We ran optB88-vdW//r2SCAN+rVV10 on the reaction OH* + iPrOH → OiPr* + H2O (iPrOH = isopropanol) on methylated amorphous SiO2 with 2.8 Si-CH3/nm² and 1.4 OH/nm² (model of SiOCH) (A = 1.45 nm² per cell) (remark: not checked against measurements; one patch of a glass that a learned potential made; the slab may have a lower form) and found that its reaction energy (from the separated reactants to the adsorbed products) is -0.69 eV, its reaction energy (from the separated reactants to the separated products) is -0.39 eV and its desorption energy of the gaseous product is 0.30 eV.